{"compound": "GaBNAs", "space_group": "#187", "system": "+1% biaxial strain parallel to (0001)", "method": "PBE+D3(BJ)", "bulk modulus B_0 [GPa]": 67}
{"compound": "LuBSe3", "space_group": "#167", "method": "LDA", "formation enthalpy [eV/atom]": -0.8}
{"compound": "Fe2ZrSi2", "space_group": "I4/mmm", "method": "PBEsol", "mean atomic volume [Å3/atom]": 13}
{"compound": "D022 vanadium trialuminide", "space_group": "#139", "system": "uniaxially strained by -1.6% along [110]", "method": "PBE", "remark": "doubtful", "mean density of states in a window of roughly ±0.2 eV centred on E_F [states/eV per atom]": 0.194}